1. Sc3Hf4Zr4 (space group P-1), neutral vacant hafnium site (next to 6 Hf, 1 Sc and 5 Zr), 44-atom cell, from the pure elements: rev-vdW-DF2 (remark: doubtful: it includes the strain energy of another functional's geometry) defect formation energy 2.24 eV
2. Li2MgRuO4 (space group P2/m), neutral antisite magnesium on the lithium sublattice (site 1 of 2), 32-atom cell, from the pure elements: hybrid DFT (HSE06) (remark: doubtful: it includes the strain energy of another functional's geometry) defect formation energy -0.89 eV
3. Mg2Au9 (space group P-1), neutral vacant magnesium site, 33-atom cell: hybrid DFT (HSE06) density of states within about 0.4 eV of the Fermi energy 0.223 states/eV per atom
4. V3WMn4 (space group Pmmm), neutral antisite manganese on the vanadium sublattice (14-fold site), 32-atom cell: DFT (r2SCAN) (remark: doubtful) density of states within about 0.4 eV of the Fermi energy 0.562 states/eV per atom, spin polarisation near the Fermi level -8.95 %, net spin magnetization integrated over the cell 5.407 μB, maximum atom-resolved spin moment 3.362 μB
5. ordered In0.5Ga0.125Al0.375N (space group P3m1), aluminum-site tin (site 3 of 3), 1 in 9: r2SCAN-L substitutional energy 3.48 eV
6. Mg2PdNi (space group P4/mmm), magnesium-site cadmium, 1 in 16: MVS density of states within about 0.4 eV of the Fermi energy 0.371 states/eV per atom
7. K2NaSbCl6 (space group R3), neutral Cl interstitial, 30-atom cell, from the pure elements: DFT (LDA) (remark: doubtful: it includes the strain energy of another functional's geometry) defect formation energy 0.14 eV
8. Ga7P3As4 (space group Imm2), neutral P-on-As antisite (site 1 of 4), 28-atom cell, from the pure elements: TM (remark: doubtful: it includes the strain energy of another functional's geometry) defect formation energy -0.10 eV
9. SrIr2Zn (space group R-3m), neutral vacant iridium site, 32-atom cell: hybrid DFT (HSE06) density of states within about 0.4 eV of the Fermi energy 0.474 states/eV per atom
10. Zr3Cu4Ge2 (space group P31m): AM05 density of states within about 0.4 eV of the Fermi energy 0.394 states/eV per atom
11. ordered Ge0.75Si0.25(110) slab (space group I-42d), 7.9 Å film, hydrogen-capped: hybrid DFT (HSE06) nucleus-to-nucleus film thickness excluding hydrogen atoms 5.946 Å, shortest distance between non-H atoms 2.386 Å
12. La2Pd2Pb (space group P4/mbm), lead-site aluminum, 1 in 6: r2SCAN+SOC (remark: doubtful: it includes the strain energy of another functional's geometry) substitutional energy 0.53 eV